HSE06 predicts that missing O atom near the interface of amorphous SiO2 with amorphous InGaZnO4, atomistic model 2 (site in the amorphous SiO2 film, 0.5 Å off interface 2, bonds to 1 silicon and 2 zinc) (remark: one site in one model; includes a wider rearrangement of the stack; not converged with the cell's size; this method missed its lab check) has an effective correlation energy U for defect charge q = +1 of -1.02 eV. r²SCAN predicts that interstitial H near the a-Hf0.5Zr0.5O2/a-SiO2 interface (4.5 Å from interface 1 in a-Hf0.5Zr0.5O2, bonded to 1 O for q = +2 and to 1 Hf + 1 Zr for q = -2) (remark: one site in one model; the H stays a proton, with its electrons on the stack's own atoms; the same calculation in HSE06 missed its lab check) has an effective correlation energy U for defect charge q = +1 of 4.82 eV. r²SCAN predicts that interstitial O in amorphous Ga-Zn-O with an Ga/Zn atomic ratio of 5/1 (at a site where it rests at charge 0 as a peroxide ion, with O bonded to Ga at 1.94 Å, Ga at 2.27 Å, and O bonded to Ga at 1.92 Å, Zn at 2.25 Å, Ga at 2.32 Å) (remark: a learned potential made the glass; not checked against measurements, and a related check on crystals missed; a single hole may be bound too weakly; one site in one model) has an effective U of the defect of 0.27 eV. DD-PBE0 predicts that interstitial O in amorphous In-Zn-O with an In/Zn atomic ratio of 1/3 (O_a–O_b peroxo species when q = 0, r(O_a–Zn) = 1.95 Å, r(O_a–In) = 2.21 Å, r(O_b–Zn) = 1.95, 2.06 Å) (remark: a learned potential made the glass; not checked against measurements, and a related check on crystals missed; a single hole may be bound too weakly; one site in one model; includes a lasting rearrangement of the glass) has an effective U of the defect of -1.64 eV. r²SCAN predicts that an O vacancy near the interface of amorphous HfO2 on amorphous Al2O3 (0.5 Å into the amorphous HfO2 from interface 2, at a site bonded to 1 Al + 3 Hf) (remark: one site in one model; not converged with the cell's size; a lower structure may be missing; the same calculation in HSE06 missed its lab check) has an effective correlation energy U for defect charge q = +1 of -0.77 eV. r²SCAN predicts that an interface-adjacent As vacancy in the Al2O3/In0.5Ga0.5As(001) heterostructure with a cation-terminated In0.5Ga0.5As surface (site bound to 2 Ga and 2 In in In0.5Ga0.5As, 7.9 Å from interface 2, where its lower cation-terminated (001) face meets Al2O3) (remark: one site in one model; the same calculation in HSE06 missed its lab check) has an effective correlation energy U for defect charge q = +2 of -0.48 eV, an effective correlation energy U for defect charge q = +1 of 1.28 eV and an effective correlation energy U for defect charge q = 0 of -0.07 eV. r²SCAN predicts that interstitial O in amorphous In-Ga-Zn oxide (In:Ga:Zn = 2:1:1) (at a site where it rests at charge 0 as a peroxide ion, with O bonded to Zn at 2.06 Å, In at 2.18 Å, In at 2.40 Å, and O bonded to In at 2.16 Å, In at 2.19 Å, Zn at 2.28 Å) (remark: a learned potential made the glass; not checked against measurements, and a related check on crystals missed; a single hole may be bound too weakly; one site in one model) has an effective U of the defect of -0.19 eV. r²SCAN predicts that O_i defect in amorphous In-Ga-Zn oxide, cation ratio In:Ga:Zn = 5:1:6 (at a site where it rests at charge 0 as a peroxide ion, with O bonded to Zn at 2.05 Å, Zn at 2.16 Å, In at 2.22 Å, and O bonded to Zn at 1.94 Å, Zn at 2.24 Å, In at 2.32 Å, Zn at 2.46 Å) (remark: a learned potential made the glass; not checked against measurements, and a related check on crystals missed; a single hole may be bound too weakly; one site in one model) has an effective U of the defect of -0.56 eV. HSE06 gives interstitial H near the interface of Al2O3 on Si(001) (0.2 Å into the Si from interface 2, the lower (001) face of Si against Al2O3, bonded to 1 O at charge +1, bonded to 1 Si at charge -1) (remark: one site in one model; not converged with the cell's size; its depth differs with its charge; this method missed its lab check) an effective correlation energy U for defect charge q = 0 of -1.15 eV. DD-PBE0 gives interstitial O in amorphous In-Ga-Zn oxide (In:Ga:Zn = 5:1:3) (at a site where it rests at charge 0 as a peroxide ion, with O bonded to Zn at 2.03 Å, In at 2.18 Å, In at 2.65 Å, and O bonded to In at 2.10 Å, In at 2.16 Å) (remark: a learned potential made the glass; not checked against measurements, and a related check on crystals missed; a single hole may be bound too weakly; one site in one model) an effective U of the defect of -0.45 eV. TASK gives interstitial H near the interface of amorphous HfO2 on amorphous InGa3Zn2O8 (3.8 Å into the amorphous HfO2 from interface 2, bonded to 1 O at charge +1, bonded to 3 Hf at charge -1) (remark: one site in one model; includes a wider rearrangement of the stack; the same calculation in HSE06 missed its lab check) an effective correlation energy U for defect charge q = 0 of -3.73 eV. HSE06 predicts that a Si dangling bond (backed by three Si, a centre of the Pb family) near the interface of SiO2 on (110)-oriented Si (structure model 2) (1.2 Å deep in Si, measured from interface 1) (remark: one site in one model; this method failed its lab check) has an effective correlation energy U for defect charge q = 0 of 0.91 eV.